According to DFT-HSE06, LaPd<sub>2</sub>Sc(1 1 0) surface (P4/mmm) (d<sub>slab</sub> = 11.9 Å) (remark: doubtful: it includes the strain energy of another functional's geometry) has a surface energy of 0.86 J/m².

At the DFT-r2SCAN level, Cl<sub>4</sub>OsSc<sub>4</sub> (C2/c) shows a lattice constant a of 11.41 Å, a lattice constant b of 11.27 Å, a lattice constant c of 6.149 Å, a density of 4.299 g/cm³, a mean distance to the nearest neighbour of 2.686 Å and a β of the conventional cell of 90.75 °.

At the DFT-HSE06 level, NbO<sub>5</sub>Ta (Cc) shows a calculated widest gap near the Fermi level of 4.394 eV and a calculated gap between filled and empty levels of 4.394 eV.

According to HISS, a slab cut parallel to the (100) plane of Ag<sub>2</sub>InMg<sub>2</sub> (thickness ≈ 8 Å, indices referred to the ordered cell) has a work function of 3.84 eV.

At the HISS level, the (110) surface of Tl2ReCl2Br4 (C2/m) (17.2 Å film) (remark: not the ground state) shows an electron affinity of 4.13 eV.

According to rMS-RPBEl, substitutional vanadium on the Re site in tetragonal Ba<sub>2</sub>CaO<sub>6</sub>Re (1 in every 4 substituted) (remark: doubtful: it includes the strain energy of another functional's geometry) has a substitution energy of -3.27 eV.

According to DFT-PBEsol, Mg<sub>15</sub>N<sub>24</sub>P<sub>8</sub>Re (P1) has a calculated gap between filled and empty levels of 0.506 eV.

At the HISS level, a neutral Pt antisite on the Yb site in half-Heusler PtSbYb (24-atom simulation cell) shows a density of states within about 0.4 eV of the Fermi level of 0.596 states/eV per atom.

At the HSE12 level, Au<sub>3</sub>CuNi<sub>2</sub>Sn<sub>6</sub>(11-20) surface (P-31m) (d<sub>slab</sub> = 7.2 Å) shows a density of states within about 0.2 eV of the Fermi level of 0.383 states/eV per atom.

At the DFT-HSE06 level, Cd4ZnSe4S (P1) shows a volume of 27.0 Å³ per atom.

At the DFT-r2SCAN level, Ir<sub>2</sub>PdY<sub>4</sub>(10-11) surface (R-3m) (d<sub>slab</sub> = 8.2 Å) shows a mean distance to the nearest neighbour of 2.777 Å, a distance between the film's outermost nuclei of 7.159 Å and a shortest distance between two atoms of 2.716 Å.

At the DFT-PBEsol level, substitutional Al on the Si site (12-fold site) in Si<sub>7</sub>Ti<sub>10</sub> (P-31m) (1 in every 14 substituted) shows a density of states within about 0.4 eV of the Fermi level of 0.765 states/eV per atom.